HSE06 on r2SCAN+rVV10 geometries gives perovskite (BaTiO3)_8 containing 6 substitutional Pb at Ba positions (quasi-random site occupation (one cell), zero-stress geometry) (remark: not checked against measurements) an energy relative to 0.25 perovskite BaTiO3 + 0.75 perovskite PbTiO3 of 23.3 meV per formula unit.